Simulation summary

compound & space group & case & theory & remark & result \\
\hline
Zn2Ag4MgBa & R-3m, rhombohedral & - & r²SCAN & - & CIE L* 90; colour parameter a* -1; colour coordinate b* 14; C* (CIELAB color) 14 \\
Sn2Ru2CaB & P4/mmm, tetragonal & - & r²SCAN & - & number of 2p electrons per boron atom in filled states 2.3; DOS-weighted average of E − E_F over occupied B 2p states -4.23 eV \\
RaSb2Cl12 & P1 & - & r²SCAN+rVV10 & - & E_f -1.34 eV/atom \\
Al2VTi3 & Cmmm, orthorhombic & - & r²SCAN & - & shear modulus μ 48.3 GPa; E-modulus 128 GPa; Poisson ratio (ν) 0.33; density 4.34 g/cc; bulk modulus B 123 GPa; universal anisotropy index A^U 5.3 \\
vacancy-ordered double perovskite N2H8TeBr6 & - & - & r²SCAN+rVV10 & - & electric field gradient V_zz at Br 35.8 ×10²¹ V/m²; asymmetry parameter η of the Br EFG tensor 0.00; absolute value of eQV_zz/h at the bromine nucleus 267 MHz; position of the highest-frequency peak in the bromine NQR spectrum 133 MHz \\
WV8Ta3 & P3m1, trigonal & - & r²SCAN & metallic, and in good metals electrons carry most of the heat & bulk modulus divided by modulus of rigidity 2.79; longitudinal sound velocity v_L 5.52 km s⁻¹; speed of sound (transverse waves) 2.72 km s⁻¹; mean acoustic wave velocity 3.06 km s⁻¹; Debye temperature θ_D 371 K; glass limit of κ_lat 1.0 W m-1 K-1 \\
Au5Pd6Mg & Cmmm, orthorhombic & - & r²SCAN & - & Fermi-level density of states g(E_F) in the presence of SOC 0.30 per eV per atom \\
PdNa2Te2 & Cmc21, orthorhombic & - & r²SCAN+rVV10 & - & conduction-band effective mass 0.49 mₑ \\
ScTe5 & Cmcm, orthorhombic & - & r²SCAN+rVV10 & - & width of the photon-energy range with hyperbolic dispersion 1.14 eV; absorptive part ε_2 of the interband dielectric function averaged from 800 to 2500 nm 21 \\
InCaF5 & Immm, orthorhombic & - & r²SCAN shifted to the HSE06 gap & - & RI at 589 nm (along a) 1.41; b-axis refractive index at 589 nm 1.40; refractive index n_c at 589 nm 1.42 \\
YI2Cl & C2/m, monoclinic & - & HSE06 & - & theoretical direct gap E_g^dir 3.88 eV; theoretical band-gap energy (incl. SOC) 3.60 eV; theoretical lowest direct energy gap with spin–orbit effects 3.72 eV \\
C14H26N2O12Zn & P-1, triclinic & - & r²SCAN+rVV10 & - & elastic constant C44 28.4 GPa; elastic constant C55 5.7 GPa; elastic constant C66 4.1 GPa; elastic constant C14 -5.5 GPa; elastic constant C15 1.9 GPa; elastic constant C16 0.9 GPa \\
Nd2PrRb3Te6 & C2/m, monoclinic & - & r²SCAN+rVV10 & - & Bader partial charge averaged over Rb sites 0.78 e; Bader partial charge averaged over Pr sites 1.79 e; Bader partial charge averaged over Nd sites 1.79 e; Bader partial charge averaged over Te sites -1.29 e \\
MgH2Cl2 & C2/m, monoclinic & - & r²SCAN+rVV10 shifted to the HSE06 gap & - & threshold energy for direct absorption of 1 per micrometer 7.65 eV; theoretical absorption threshold measured from the band-gap energy 0.00 eV; threshold energy for direct absorption of 10 per micrometer 7.91 eV; optical absorption coefficient for vertical transitions at a wavelength of 589 nm 0.00 per μm; ideal solar cell efficiency for a 0.5 μm thick absorber with direct absorption only 0.0 % \\
Ba3Bi2RuO9 & P-1 & 99Ru Mössbauer spectrum & r²SCAN & - & Ru IS vs. Ru metal -0.02 mm/s; signed quadrupole coupling constant (QCC) of Ru 0.13 mm/s; electric field gradient V_zz at Ru 1.72 ×10²¹ V/m²; asymmetry parameter η of the Ru EFG tensor 0.17 \\
Fe2FrCl8 & C2/m, monoclinic & - & HSE06 & - & largest unsigned sphere-projected magnetic moment among iron sites 3.84 μB; largest unsigned sphere-projected magnetic moment among chlorine sites 0.15 μB \\